First-principles data

| formula | system | theory | remark | result |
|---|---|---|---|---|
| hydroxylated α-cristobalite SiO2(101) with 4.9 single silanols per nm² | etch step (*CH2)(*O)2SiF + CH3F(g) → (*O)2SiF2 + *CH2(CH3) (CH3F breaking the Si-C back bond; CH2 in place of one of the site's O neighbours), 1.63 nm² cell | transition-state theory on RPBE//r2SCAN+rVV10 | r2SCAN+rVV10 missed its lab check on barriers | log10 of the rate per empty site in s⁻¹ for gas-phase reactant at 1 Torr crossing the barrier at 25 °C -54.7; log10 of the rate per empty site in s⁻¹ for gas-phase reactant at 1 Torr crossing the barrier at 250 °C -30.3; log10 of the rate per empty site in s⁻¹ for gas-phase reactant at 1 Torr crossing the barrier at 600 °C -17.0 |
| Si(110):H (1 H per top Si) | etch step (*Si)(*SiH)2SiH + HCl(g) → (*Si)(*SiH)2SiCl + H2(g) (HCl replacing H), 1.25 nm² cell | transition-state theory on r2SCAN+rVV10 | this method missed its lab check on barriers | log10 reaction rate (s⁻¹ per free site, from gas, 1 Torr, 25 °C) -17.5; log10 reaction rate (s⁻¹ per free site, from gas, 1 Torr, 250 °C) -8.5; log10 reaction rate (s⁻¹ per free site, from gas, 1 Torr, 600 °C) -3.6; log10 k (k in s⁻¹, reaction from the adsorbed state, 25 °C) -10.6 |
| clean Si(001) 2×1 | reaction BH3(g) → BH2* + H* (dissociative adsorption) at neighbouring atoms of two dimers in one row (bare Ge and bare Ge), 2.36 nm² cell | transition-state theory on rev-vdW-DF2//r2SCAN+rVV10 | r2SCAN+rVV10 missed its lab check on barriers; a higher saddle may lie on the way | base-10 logarithm of the per-site rate (s⁻¹, per free site) of barrier crossing from the gas at 1 Torr and 1000 °C 4.8; log10 of the surface reaction rate constant in s⁻¹, starting from the adsorbed state, at 400 °C 5.9; log10 of the surface reaction rate constant in s⁻¹, starting from the adsorbed state, at 600 °C 7.6; log10 of the surface reaction rate constant in s⁻¹, starting from the adsorbed state, at 800 °C 8.7; log10 of the surface reaction rate constant in s⁻¹, starting from the adsorbed state, at 1000 °C 9.4 |